Computed values

r2SCAN meta-GGA run on a-InGaZnO4 (low density, 5.24 g/cc), O atom (bonded to 2 In and 1 Ga; 3.11 Å from the defect) at an O vacancy holding one H (charge +1; as H on metal; the missing O was bonded to 1 In, 1 Ga and 1 Zn; nearest metals Ga at 1.6 Å, Zn at 2.1 Å, In at 2.5 Å, Zn at 3.0 Å and In at 3.6 Å) (remark: such values missed their lab check; a learned potential made the glass) finished: ¹⁷O QCC (C_Q) = 5.54 MHz, quadrupole asymmetry parameter η = 0.31